Simulation summary

La3CoAlS7 (space group P6_3, #173), neutral S vacancy (VS), Wyckoff 6c, x = 0.1, y = 0.58, z = 0.28, sulfur-rich / r²SCAN / energy of formation 1.78 eV
FeSnRuO6(001) (space group P4_2nm, #102), outermost layer SnO2, subsurface RuO2 / r²SCAN / workfunction 5.13 eV
La2W2Si2C(100) (space group C2/m, #12), outermost layer La, subsurface C and, on the other side, outermost layer Si, subsurface W / r²SCAN / surface energy γ̄ (mean of top and bottom surfaces) 1.93 J/m2 / mean tensile surface stress averaged over in-plane directions 0.6 N/m
Cu2CdSiTe2Se2(113) (space group Fmm2, #42), outermost layer Cu, subsurface Se, from the bulk band edges / HSE / VBM depth below vacuum 5.47 eV
NaPt3B(10-11) (space group P6/mmm, #191), outermost layer Na, subsurface 3 Pt / r²SCAN / workfunction 3.56 eV
Ac3Si2S8I (space group C2/c, #15), S-on-I antisite defect (SI), in the growth limit that most favours this defect / r2SCAN+rVV10 with HSE06 band edges / formation energy at the VBM for charge state +3 -0.43 eV / formation energy at the VBM for charge state +2 -0.40 eV / formation energy at the VBM for charge state +1 -0.70 eV / formation energy at the VBM for charge state 0 1.07 eV / formation energy at the VBM for charge state -1 2.17 eV
NaTcCl4 (space group P-1, #2) / HSE / computed Eg (monolayer) 3.15 eV
monoclinic HfO2, diffusion of Hf-site Ta via Hf vacancies, charge state -3 / RPA+ on r2SCAN's orbitals (remark: this method missed its lab check) / migration energy Em parallel to [0 0 1] 3.56 eV
Ni3Mo2O8(TeO3) (space group C2/m, #12), (11-1) slab, outermost layer O, subsurface NiO, O and NiO2 / r2SCAN+U / m_loc of the uppermost Ni sites 1.65 Bohr magnetons
C4H20MnN4O18V6(001) (space group P-1, #2), outermost layer O (out of V2OH), subsurface V, a half layer of O, O, OH, OH2, CH, V2H (out of V2OH) and CNH / r2SCAN+U+rVV10 / surface formation energy 0.46 J/m2
MgPdAgGa(111) (space group F-43m, #216), outermost layer a half layer of Ag, subsurface Ga and, on the other side, outermost layer a half layer of Ag, subsurface Mg / r²SCAN / surface energy γ̄ (mean of top and bottom surfaces) 1.10 J/m2 / mean tensile surface stress averaged over in-plane directions 2.0 N/m
Ti5Si4(001) (space group Pnma, #62), outermost layer a half layer of Ti, subsurface 2 Si, Si, Si, 4 Ti, 4 Ti, Si, Si, 2 Si, 2 Ti and 2 Si / r²SCAN / outward shift δz of outer Ti atoms with respect to mid-slab -0.04 Å
C3H4CuN3S (space group P2_1/c, #14) / r2SCAN+rVV10 / energy above the ground-state hull 212 meV/atom / crystal binding energy relative to isolated atoms 4.52 eV/atom / crystal density 2.51 g/cm^3
wurtzite BeO, Ti_i migration, charge state +4 / RPA+ on r2SCAN's orbitals (remark: In r2SCAN another form that isn't compact lies up to 0.1 eV below the one that the barrier counts from; this method missed its lab check) / (0 0 1) in-plane migration barrier 2.11 eV
Na3OCl (space group Pm-3m), (100) surface, ending in half a plane of NaCl over Na2O / r²SCAN / energy of occupied surface states above the valence band maximum 0.21 eV / energy separation of unfilled surface states below the conduction-band bottom 0.43 eV / tensile surface stress τ averaged over in-plane directions 0.3 N/m
Y2ZnO4 (space group C2/m, #12), Zn-on-Y antisite defect (ZnY), on the 4i (0.11, 0, 0.45) site / r2SCAN with HSE06 band edges / 0–0 transition energy for electron capture starting from charge state 0 3.50 eV / Franck–Condon shift for electron capture at charge 0 1.28 eV / mean phonon energy ħω for electron capture at q = 0 53 meV / lower bound on the Huang–Rhys factor S for electron capture in charge state 0 24.3 / classical electron capture barrier ΔEb (initial charge 0) 0.96 eV / PL band maximum ħω_max for radiative capture of a CBM electron in charge state 0 2.22 eV
CaCo2As2(101) (space group I4/mmm, #139), outermost layer As, subsurface Co / r²SCAN / tensile surface stress τ averaged over in-plane directions 0.5 N/m
GaGeO3 (space group P-31m), O vacancy, in the growth that favours it most / r2SCAN with HSE06 band edges / formation energy at the VBM for charge state +2 -1.59 eV / formation energy at the VBM for charge state +1 -0.19 eV / formation energy at the VBM for charge state 0 1.44 eV
Sr5Ti2N6 (space group C2/c, #15), self-localized hole / r²SCAN / self-trapping energy 0.13 eV / Et − Ev 0.60 eV / energy cost of the lattice distortion 0.47 eV
SbAs3Se6 (space group P21/m), interstitial H, in the growth that favours it most / r2SCAN+rVV10 with HSE06 band edges / formation energy at the VBM for charge state +1 0.65 eV / formation energy at the VBM for charge state -1 2.06 eV
Mn3Co(001) (space group I4/mmm, #139), outermost layer 2 Mn, subsurface Co and, on the other side, outermost layer Co, subsurface Mn / r²SCAN / surface energy γ̄ (mean of top and bottom surfaces) 1.94 J/m2 / mean tensile surface stress averaged over in-plane directions 1.4 N/m
double perovskite La2MgTiO6(010), outermost layer 2 O, subsurface La / r²SCAN / computed Eg,surf 3.24 eV
MnCo5Al6(010) (space group Cmmm, #65), outermost layer Co2Al2, subsurface MnCoAl2 / r²SCAN / outward shift δz of outer Al atoms with respect to mid-slab 0.10 Å
TiV2O4(111) (space group Fd-3m, #227), outermost layer a half layer of V, subsurface 4 O / r2SCAN+U / energy separation of unfilled surface states below the conduction-band bottom 0.56 eV / tensile surface stress τ averaged over in-plane directions 0.5 N/m